Within r2SCAN+rVV10, monoclinic Rb₂(O₂)Br (C2/m) is found to have a gap slope with pressure of -7.0 meV/GPa, a computed gap slope with log volume of 0.13 eV, a computed least direct gap slope with log volume of 0.20 eV, a log moment slope with log volume of 0.01 and a hydrostatic bulk modulus of 19.2 GPa. triclinic In₂SiS₃ (P-1) was studied in r2SCAN+rVV10, where its gap slope with pressure equals -162 meV/GPa, its computed gap slope with log volume equals 2.92 eV, its computed least direct gap slope with log volume equals 2.24 eV and its hydrostatic bulk modulus equals 18.0 GPa.